DFT results

fluorinated rutile GeO2(110), with 5.6 terminal F and 5.6 bridging F per nm², etch step *GeF + HCl(g) → *GeF-Cl + H (on 1 O) (HCl splitting its H-Cl bond), 1.07 nm² cell | HSE06-D3(BJ)//r2SCAN+rVV10 (remark: sensitive to the slab's thickness) | calculated initial thin-slab band gap including surface states: 4.05 eV | HOMO level of the slab before the etch step (E_vac = 0): -10.79 eV | lowest unoccupied orbital energy of the initial slab on the absolute vacuum scale: -6.74 eV
AlN(0001) under H coverage, reaction N2H4(g) + H* → N2H3* + H2(g) (exchange with a surface group; the molecule's H atom bonds to the surface group's H atom, and the rest of the molecule stays on the surface) at a surface Al atom, H on three top atoms in four, 1.00 nm² cell | r2SCAN+rVV10 (remark: its k-points omit Γ, so the gap may be too wide) | calculated band gap of the thin slab before the reaction step (surface states included): 4.03 eV | calculated E_LUMO − E_HOMO of the thin slab in the TS configuration (surface states counted): 4.26 eV
Cl-terminated Si(100)-(2×1) (one Cl per dimer atom), etch step ClF(g) → Cl (on the site's neighbour Si and a further Si) + F (on the site's own Si), with the surface's Si-Si parted, and Si-Cl formed (the first reaction of ClF near the Si-Si dimer bond of (*Si)2(*SiCl)SiCl), 1.18 nm² cell | HSE06-D3(BJ)//r2SCAN+rVV10 (remark: a state is metallic, and so sensitive to the k-mesh; its electronic state is in doubt; its k-points omit Γ, so the gap may be too wide) | calculated thin-slab energy gap at the reaction saddle point, taking surface states into account: 0.04 eV
(0001) surface of β-Si3N4 covered with NH2 (6.0 nm⁻²) and NH (6.0 nm⁻²), reaction N-H* + P(NMe2)3 → N-P(NMe2)2* + HNMe2 (first ligand exchange), 1.50 nm² cell | r2SCAN+rVV10 | calculated thin-slab band gap including surface states after the reaction and removal of any gaseous product: 3.73 eV
hydroxylated hexagonal La2O3(0001), with 10.0 OH per nm², etch step HCl(g) → Cl (on 2 La) + H (on 1 OH) (HCl splitting its H-Cl bond, starting over La and O), 1.20 nm² cell | HSE06-D3(BJ)//r2SCAN+rVV10 (remark: the surface has many forms, and lower ones may exist; the surface is metastable, as it has a lower form) | calculated initial thin-slab band gap including surface states: 4.35 eV | HOMO level of the slab before the etch step (E_vac = 0): -5.24 eV | lowest unoccupied orbital energy of the initial slab on the absolute vacuum scale: -0.89 eV | calculated gap between the highest occupied and lowest unoccupied levels of the thin slab with adsorbed products, including surface states: 5.01 eV
otherwise clean Si(001)-2×1 with a top layer of Ge, reaction SbH* → Sb* + H* (decomposition of an adsorbed fragment; the group's H moves to a surface Ge atom that is bonded to its site) bridging neighbouring atoms of two dimers in one row (Ge and Ge), 2.36 nm² cell | HSE06-D3(BJ)//r2SCAN+rVV10 (remark: its k-points omit Γ, so the gap may be too wide) | calculated band gap of the thin slab before the reaction step (surface states included): 1.03 eV | E_HOMO (slab, vs. vacuum, before reaction): -5.15 eV | position of the initial slab's lowest empty electronic state relative to E_vac: -4.12 eV | calculated E_LUMO − E_HOMO of the thin slab in the TS configuration (surface states counted): 0.81 eV
hydroxylated α-Al2O3(0001), with 5.1 terminal OH and 5.1 bridging OH per nm², reaction O-H* + WF6 → O-WF5* + HF (first ligand exchange), 1.37 nm² cell | HSE06-D3(BJ)//r2SCAN+rVV10 | calculated band gap of the thin slab before the reaction step (surface states included): 6.73 eV | E_HOMO (slab, vs. vacuum, before reaction): -8.36 eV | position of the initial slab's lowest empty electronic state relative to E_vac: -1.63 eV | calculated E_LUMO − E_HOMO of the thin slab in the TS configuration (surface states counted): 3.14 eV | calculated thin-slab band gap including surface states after the reaction and removal of any gaseous product: 3.83 eV | highest occupied level of the slab relative to the vacuum level after the reaction and removal of any gaseous product: -8.67 eV
I-terminated Ge(100)-(2×1) (one I per dimer atom), etch step (*Ge)2(*GeI)GeI + H2O(g) → (*Ge)2(*GeI)Ge(OH) + HI(g) (H2O replacing I), 1.28 nm² cell | HSE06-D3(BJ)//r2SCAN+rVV10 (remark: its k-points omit Γ, so the gap may be too wide) | calculated initial thin-slab band gap including surface states: 1.51 eV | HOMO level of the slab before the etch step (E_vac = 0): -5.80 eV | lowest unoccupied orbital energy of the initial slab on the absolute vacuum scale: -4.29 eV | calculated thin-slab energy gap at the reaction saddle point, taking surface states into account: 1.41 eV | calculated thin-slab band gap including surface states after the reaction step and removal of any gaseous product: 1.51 eV | highest occupied energy level of the slab relative to vacuum after the reaction step and removal of any gaseous product: -5.78 eV
fluorinated bixbyite Y2O3(111), with 9.3 F per nm², etch step *YF2 + *O + HF(g) + HF(g) → *YF2-F + *O-H + HF(g) (HF splitting its H-F bond over YF2 and O, with a second HF as the proton's relay), at a site with one Y that starts bonded to O at 2.20, O at 2.22, O at 2.28, O at 2.33, F at 2.29 and F at 2.38 Å, 1.94 nm² cell | HSE06-D3(BJ)//r2SCAN+rVV10 (remark: one edge is a state of the slab's back; the surface has many forms, and lower ones may exist) | calculated initial thin-slab band gap including surface states: 4.44 eV | HOMO level of the slab before the etch step (E_vac = 0): -6.30 eV | lowest unoccupied orbital energy of the initial slab on the absolute vacuum scale: -1.87 eV | calculated thin-slab band gap including surface states after the reaction step and removal of any gaseous product: 4.42 eV | highest occupied energy level of the slab relative to vacuum after the reaction step and removal of any gaseous product: -6.63 eV | position of the slab's lowest empty electronic level after the step and loss of any gaseous product (vacuum level set to zero): -2.20 eV
a-Si2N2O (1.7 NH2 nm⁻², 3.4 OH nm⁻², 3.4 NH nm⁻²), etch step (*NH)2(*O)Si(OH) + HF(g) + NH3(g) → (*NH)2SiF(OH) + *OH + NH3(g) (HF breaking the Si-O back bond, with NH3 as the proton's relay), at the Si that starts bonded to O at 1.62, O at 1.66, N at 1.70 and N at 1.73 Å, whose 1.66 Å bond breaks, 1.18 nm² cell | HSE06-D3(BJ)//r2SCAN+rVV10 (remark: one patch of a glass that a learned potential made; one site of one small amorphous model; the surface is metastable, as it has a lower form) | calculated initial thin-slab band gap including surface states: 5.19 eV | HOMO level of the slab before the etch step (E_vac = 0): -6.25 eV | lowest unoccupied orbital energy of the initial slab on the absolute vacuum scale: -1.06 eV
bare (101) surface of anatase TiO2, reaction MeOH → OMe* + H* (dissociative adsorption), 1.16 nm² cell | HSE06-D3(BJ)//r2SCAN+rVV10 | calculated band gap of the thin slab before the reaction step (surface states included): 4.04 eV | E_HOMO (slab, vs. vacuum, before reaction): -8.58 eV | position of the initial slab's lowest empty electronic state relative to E_vac: -4.55 eV | calculated E_LUMO − E_HOMO of the thin slab in the TS configuration (surface states counted): 3.62 eV | calculated gap between the highest occupied and lowest unoccupied levels of the thin slab bearing the adsorbed products (surface states included): 3.75 eV
α-cristobalite SiO2(101) surface with 4.9 single silanol groups/nm², reaction B-O-H* + InMe3 → B-O-InMe2* + CH4 (next cycle's ligand exchange; following O-H* + BCl3 → O-BCl2* + HCl and then O-BCl2* + H2O → O-BCl(OH)* + HCl and then O-BCl(OH)* + H2O → O-B(OH)2* + HCl; the grafted B is bonded to one O of the surface), 1.63 nm² cell | HSE06-D3(BJ)//r2SCAN+rVV10 | calculated band gap of the thin slab before the reaction step (surface states included): 7.70 eV | E_HOMO (slab, vs. vacuum, before reaction): -8.98 eV | position of the initial slab's lowest empty electronic state relative to E_vac: -1.28 eV | calculated E_LUMO − E_HOMO of the thin slab in the TS configuration (surface states counted): 5.77 eV
pristine GaP(110), etch step *GaF2 + F2(g) → *GaF2-F + F (on 1 P), where F is shared with Ga (F2 splitting its F-F bond; once the site has reacted with 2 F2), 1.25 nm² cell | HSE06-D3(BJ)//r2SCAN+rVV10 (remark: its k-points omit Γ, so the gap may be too wide; the molecule first splits at other atoms; the saddle covers only a later part of the step) | calculated thin-slab energy gap at the reaction saddle point, taking surface states into account: 2.30 eV
diamond(111) that is otherwise H-covered, reaction F* + H* → HF(g) (recombinative desorption) at two neighbouring top atoms (C-F and C-H), 0.88 nm² cell | HSE06-D3(BJ)//r2SCAN+rVV10 (remark: a structure isn't fully relaxed; its k-points omit Γ, so the gap may be too wide) | calculated thin-slab band gap including surface states after the reaction and removal of any gaseous product: 2.77 eV | highest occupied level of the slab relative to the vacuum level after the reaction and removal of any gaseous product: -4.34 eV | slab ε_LUMO referenced to the vacuum level (after the step, any evolved gas removed): -1.58 eV
fluorinated wz-ZnO(10-10), 11.9 F/nm², etch step HBr(g) → Br (on 2 Zn) + H (on 1 O), with the surface's O-Zn formed, and F-Zn and O-Zn parted (HBr splitting its H-Br bond, starting over Zn and O), 1.34 nm² cell | HSE06-D3(BJ)//r2SCAN+rVV10 (remark: the surface is metastable, as it has a lower form) | calculated initial thin-slab band gap including surface states: 3.03 eV | HOMO level of the slab before the etch step (E_vac = 0): -8.91 eV | lowest unoccupied orbital energy of the initial slab on the absolute vacuum scale: -5.89 eV | calculated gap between the highest occupied and lowest unoccupied levels of the thin slab with adsorbed products, including surface states: 2.94 eV
hydroxylated m-ZrO2(001) with 7.5 bridging OH per nm², etch step *Zr + *OH + HCl(g) + H2O(g) → *Zr-Cl + H2O(g) + H2O(g) (HCl turning OH into H2O, with H2O as the proton's relay), 1.07 nm² cell | HSE06-D3(BJ)//r2SCAN+rVV10 | calculated initial thin-slab band gap including surface states: 5.52 eV | HOMO level of the slab before the etch step (E_vac = 0): -7.86 eV | lowest unoccupied orbital energy of the initial slab on the absolute vacuum scale: -2.35 eV | calculated thin-slab band gap including surface states after the reaction step and removal of any gaseous product: 4.80 eV | highest occupied energy level of the slab relative to vacuum after the reaction step and removal of any gaseous product: -7.65 eV | position of the slab's lowest empty electronic level after the step and loss of any gaseous product (vacuum level set to zero): -2.85 eV
clean AlAs(001)-c(4×4)β, reaction Sb2(g) → Sb2* (adsorption of a growth species), 1.28 nm² cell | HSE06-D3(BJ)//r2SCAN+rVV10 (remark: a bond of the slab itself opens; its k-points omit Γ, so the gap may be too wide) | calculated slab gap (with surface states) before adsorption: 1.64 eV | vacuum-aligned HOMO energy of the slab before adsorption: -5.55 eV | lowest empty level of the slab prior to adsorption, with respect to the vacuum level: -3.92 eV
clean AlN(11-20), neutral S atom on N's site, 1.07 nm² cell | r2SCAN+rVV10 (remark: its k-points omit Γ, so the gap may be too wide; the reference has a trapped carrier, so it depends on that one's depth) | calculated gap of the thin slab with its surface states (with S in the third atomic layer): 0.90 eV | calculated gap of the thin slab with its surface states (with S in the fourth atomic layer): 0.83 eV
clean (11-20) AlN, neutral Zn atom on Al's site, 1.07 nm² cell | HSE06-D3(BJ)//r2SCAN+rVV10 (remark: its k-points omit Γ, so the gap may be too wide) | calculated slab band gap with Zn in the top atomic layer: 1.41 eV | highest occupied level of the slab with Zn in the top atomic layer, relative to vacuum: -6.18 eV | lowest empty level of the slab with Zn in the surface atomic layer, with respect to the vacuum level: -4.77 eV | calculated gap of the thin slab with its surface states with Zn in the second atomic layer: 1.29 eV | slab HOMO level with Zn in the first subsurface atomic layer, relative to vacuum: -6.26 eV | lowest empty level of the slab with Zn in the second atomic layer, with respect to the vacuum level: -4.97 eV
pristine GaAs(110), etch step *GaCl + HCl(g) → *GaCl-Cl + H (on 1 As), where Cl is shared with Ga (HCl splitting its H-Cl bond; once the site has reacted with 1 HCl), 1.35 nm² cell | HSE06-D3(BJ)//r2SCAN+rVV10 (remark: its k-points omit Γ, so the gap may be too wide) | calculated initial thin-slab band gap including surface states: 2.06 eV | HOMO level of the slab before the etch step (E_vac = 0): -5.94 eV | lowest unoccupied orbital energy of the initial slab on the absolute vacuum scale: -3.88 eV | calculated gap between the highest occupied and lowest unoccupied levels of the thin slab with adsorbed products, including surface states: 2.03 eV
hydroxylated monoclinic HfO2(-111), with 2.3 terminal OH and 2.3 bridging OH per nm², reaction O-H* + ZrI4 → O-ZrI3* + HI (first ligand exchange), 1.31 nm² cell | HSE06-D3(BJ)//r2SCAN+rVV10 (remark: other bonds change too) | calculated thin-slab band gap including surface states after the reaction and removal of any gaseous product: 3.78 eV | highest occupied level of the slab relative to the vacuum level after the reaction and removal of any gaseous product: -7.14 eV | slab ε_LUMO referenced to the vacuum level (after the step, any evolved gas removed): -3.37 eV